Calculated properties

crystal	space group	system	functional	remark	result
bcc Nb	-	substitutional Ge atom (Ge_Nb)	RPBE	the same calculation in PBEsol missed its lab check	relaxation volume -3.6 Å^3; dE_f/dε for biaxial strain in the (110) plane, tension positive 19 meV/%; dE_f/dε (uniaxial stress ∥ [100], tensile ε > 0) 11 meV/%
MgO	Fm-3m	magnesium–oxygen divacancy (V_Mg–V_O), ground-state structure at each charge state q	HSE06 hybrid DFT	not checked against measurements	V_rel (q = 0) 4.0 Å^3; (dE_f/dε_∥)_min over orientations, (001) biaxial strain, tension positive, q = 0 -117 meV/%; (dE_f/dε_∥)_max over orientations, (001) biaxial strain, tension positive, q = 0 -27 meV/%; rate of change of the formation energy with uniaxial-stress tensile strain along [110], q = 0, lowest value over orientations -56 meV/%; rate of change of the formation energy with uniaxial-stress tensile strain along [110], q = 0, highest value over orientations -13 meV/%
Ag	Fm-3m	substitutional Ti atom (Ti_Ag)	DFT (PBEsol)	this method missed its lab check	relaxation volume -0.1 Å^3; dE_f/dε for biaxial strain in the (111) plane, tension positive 1 meV/%; dE_f/dε (uniaxial stress ∥ [100], tensile ε > 0) 0 meV/%
α-Al2O3	-	Ga replacing Al (Ga_Al), ground-state structure at each charge state q	HSE06 hybrid DFT	not checked against measurements	V_rel (q = 0) 2.9 Å^3; formation energy sensitivity to equibiaxial tensile strain in the (001) plane for the defect with charge 0, ∂E_form/∂ε -81 meV/%; strain derivative of the defect formation energy under uniaxial tension along [100], charge state 0 -28 meV/%